Simulation summary

When the (110) surface of Hf3Co2Cu (space group P4/mmm) (6.7 Å film) is calculated with HSE06 hybrid DFT, the calculated band-gap energy is 0.00 eV.
We ran r2SCAN+SOC on an AgPd5(110) slab (space group P4/mmm) (11.7 Å film) and found that its work function Φ is 4.94 eV.
We ran OFR2 on a B_i^0 center in Hf5Te8 (space group C2/m) (26-atom cell) and found that its N(E) within ~0.4 eV of E_F is 0.466 states/eV per atom.
We ran HSE06 hybrid DFT on famatinite-type Cu3AsSe4 and found that its N(E) within ~0.4 eV of E_F is 0.117 states/eV per atom.
When InGeS3 (space group C2/m) is calculated with HSE06+D3(BJ), the conduction-band effective mass is 0.31 m_e.
We ran DFT (PBEsol) on cubic Laves phase Al2Tb and found that its electron spin polarization in an energy window around E_F is -78.19 % and its largest single-site spin moment (m_max) is 6.033 Bohr magnetons.
When a Mo2Ta5(100) slab (space group I4/mmm) (8.1 Å film) is calculated with PET-OMAD-S (machine-learned potential), the specific surface energy is 3.11 J m⁻².
We ran mBEEF on a Tl_Al center in Al2Ga2Sr3 (space group C2/m) (1 in 8) (remark: doubtful: it includes the strain energy of another functional's geometry) and found that its substitutional energy is -0.10 eV.
We ran HSE06 hybrid DFT on a Ge_Sn center in SnSr4O6 (space group R-3c) (1 in 4) and found that its calculated widest gap in the density of states around E_F is 4.614 eV and its calculated energy gap between occupied and unoccupied states is 4.614 eV.
When Pd3Ge4 (space group R-3m) is calculated with r2SCAN meta-GGA, the N(E) within ~0.2 eV of E_F is 0.371 states/eV per atom.
We ran r2SCAN meta-GGA on a NbTi2Mg(110) slab (space group P4/mmm) (11.7 Å film) and found that its mean distance to the closest neighbouring atom is 2.768 angstrom, its slab thickness between the outermost nuclei is 9.387 angstrom and its min. internuclear distance is 2.651 angstrom.
We ran r2SCAN meta-GGA on a Ge_In center (next to 2 As and 2 P) in Ga3In3PAs5 (space group Pm) (1 in 6) (remark: doubtful) and found that its substitutional energy is 1.50 eV.